BaIn2Sn3 (P6/mmm) was studied in r²SCAN, where its DOS at EF equals 0.50 per eV per atom.

AuGaSn3 (C2/c) was studied in r²SCAN, where its Bader volume averaged over Au sites equals 25.1 Å3, its Bader volume averaged over Ga sites equals 19.9 Å3 and its Bader volume averaged over Sn sites equals 25.1 Å3.

ZnCoRhO4 (Imma) was studied in r2SCAN+U, where its 2p-projected electron count per O site in the occupied bands equals 5.0 and its O 2p-band center vs. VBM (occupied states) equals -4.86 eV.

Na2Zn3SnAs4 (Cm) was studied in r²SCAN, where its volume per atom equals 23 Å3/atom.